At the r2SCAN level, Ni₃Ti₃GeSi₂ (P6̄2m, hexagonal) shows a calculated band gap of 0.00 eV.